| Crystal | Space group | System | Functional | Result |
|---|---|---|---|---|
| cadmium telluride (CdTe) | - | potassium substitutional on cadmium (KCd) | r²SCAN+rVV10 | Bader charge of the K atom in charge state -1 0.74 e |
| wurtzite CdS | P63mc | K on Cd's site | r²SCAN+rVV10 | Bader charge of the K atom in charge state +1 0.78 e; Bader charge of the K atom in charge state -1 0.79 e |
| orthorhombic antimony triselenide | Pnma, No. 62 | potassium substitutional on antimony (KSb), on the 4c site with 6 Se neighbours at a mean 2.95 Å | r²SCAN+rVV10 | Bader charge of the K atom in charge state 0 0.78 e; Bader charge of the K atom in charge state -2 0.78 e |